Calculated properties

According to TM, TiVAl2(110) surface (space group P4/mmm) (slab thickness = 3.8 Å) has an electron work function of 4.12 eV. At the DFT-r2SCAN level, ZrPd4Al3 (space group R-3m) shows a DOS near E_F (about ±0.4 eV) of 0.509 states/eV per atom. At the MACE-MPA-0 (machine-learned potential) level, La3Pd2CuAl3(10-10) surface (space group P-62m) (slab thickness = 18.8 Å) shows a surface energy of 0.94 J/m^2. According to DFT (LDA), a neutral Ga-on-Zr antisite defect (Ga_Zr) (site 1 of 2) in Zr6GaAl (space group P-6m2) (48-atom supercell, elemental reference states) (remark: doubtful: it includes the strain energy of another functional's geometry) has an E_form of -0.06 eV. According to EAM (force field), the (100) surface of Ni7Cu3 (space group C2/m) (12.3 Å film) has a surface energy of 1.86 J/m^2. At the DFT-r2SCAN level, a neutral Ga vacancy (V_Ga) in ZrPtGa (space group P63/mmc) (periodic cell with 36 atoms) shows a mean outward NN displacement Δr around the defect of 0.092 Å and a maximum host-atom displacement Δr_max of 0.214 Å. According to vdW-DF, L10 VRh (remark: doubtful: it includes the strain energy of another functional's geometry) has a formation energy of -0.35 eV/atom. According to DFT-r2SCAN, CoPd4Ni3 (space group P3m1) has a net spin moment of 0.69 Bohr magnetons per atom. At the DFT-HSE06 level, Ti6RhCu (space group I4/mmm) shows a DOS near E_F (about ±0.2 eV) of 0.654 states/eV per atom. At the DFT-PBEsol level, La2ScAg(110) surface (space group P4mm) (slab thickness = 10.0 Å) shows a DOS near E_F (about ±0.2 eV) of 1.240 states/eV per atom. According to OFR2, Mg2CoRhSi (space group Pmc21) (remark: doubtful: it includes the strain energy of another functional's geometry) has a formation energy of -0.41 eV/atom. According to r²SCAN+rVV10, Ta5Nb2Co6(10-11) surface (space group R-3m) (slab thickness = 12.6 Å) has a DOS near E_F (about ±0.2 eV) of 1.142 states/eV per atom. According to SCAN, a neutral S-on-Te antisite defect (S_Te) (site 1 of 3) in Cd6STe5 (space group C222) (24-atom supercell, elemental reference states) (remark: doubtful: it includes the strain energy of another functional's geometry) has an E_form of -0.27 eV. At the DFT (LDA) level, a neutral Pd vacancy (V_Pd) (site 4 of 4) in Y2TiPd9 (space group P4/mmm) (periodic cell with 24 atoms) shows a DOS near E_F (about ±0.4 eV) of 0.413 states/eV per atom. According to DFT-HSE06, TaOsSb(110) surface (space group F-43m) (slab thickness = 8.7 Å) has a valence band maximum below the vacuum level of 4.46 eV. According to MACE-MPA-0 (machine-learned potential), LiAlO2(110) surface (space group I41/amd) (slab thickness = 9.6 Å) has a surface energy of 1.75 J/m^2.